Computed values

crystal  symmetry  theory  result
SrZr2O5  #1  DFT (r2SCAN)  density 5.17 g/cm³; energy above competing phases 44 meV/atom; cohesive energy 7.03 eV/atom
Bi2SnTe5  R-3m  r2SCAN+rVV10  volume 33.7 Å³/atom
Bi2Mg9Te6  #199  hybrid DFT (HSE06)  calculated least direct gap 2.00 eV
NiPd6TlH2  #123  DFT (PBEsol)  bulk modulus 180 GPa